First-principles data

Pb7S5Se2(010) slab [P-1], 8.5 Å film / WC (remark: doubtful: it includes the strain energy of another functional's geometry) / surface energy: 0.56 J/m2
Cs2PdTe2(100) slab [Immm], 4.1 Å film / DFT (PBEsol) / surface energy: 0.46 J/m2
K2NaSbO4(100) slab [I-4], 9.2 Å film / DFT (PBEsol) / surface energy: 0.33 J/m2
Ru2Co3(100) slab [C2/m], 10.9 Å film / DFT-LDA (remark: doubtful: it includes the strain energy of another functional's geometry) / surface energy: 3.45 J/m2
LaRhPF(100) slab [P4/nmm], 3.9 Å film / DFT (PBEsol) / surface energy: 1.10 J/m2
Cs2ZnSnTe4(100) slab [I-42m], 9.0 Å film / DFT-LDA (remark: doubtful: it includes the strain energy of another functional's geometry) / surface energy: 0.23 J/m2
GaSb(10-11) slab [R-3m], 11.1 Å film / DFT-LDA (remark: doubtful: it includes the strain energy of another functional's geometry) / surface energy: 1.00 J/m2
WNi2(10-10) slab [P6/mmm], 14.0 Å film / PBEsol+SOC / surface energy: 2.99 J/m2
Ca2ZnGa6 [C2/m], (110) surface, 5.0 Å film / HISS (remark: doubtful: it includes the strain energy of another functional's geometry) / surface energy: 0.71 J/m2
Sr2MnO3F(100) slab [P4/nmm], 9.5 Å film / optB88-vdW (remark: not the ground state; doubtful: it includes the strain energy of another functional's geometry) / surface energy: 1.08 J/m2
Ti5Sb(010) slab [Cmmm], 13.0 Å film / HSE06 hybrid DFT (remark: doubtful: it includes the strain energy of another functional's geometry) / surface energy: 2.33 J/m2
Cu8Ge [I4/mmm], (100) surface, 7.6 Å film / HSE06 hybrid DFT (remark: doubtful: it includes the strain energy of another functional's geometry) / surface energy: 1.40 J/m2